zinc-blende SiGe (F-43m) (+2.4% biaxial strain in the (110) plane) was studied in PBE+rVV10L, where its calculated band gap equals 0.29 eV. Experimentally, Si0.5Ge0.5 (alloy, amorphous) has an optical gap of 1.45 eV (film, hydrogenated a-Si,Ge:H, about 50 at.% Ge, glow discharge, Tauc plot).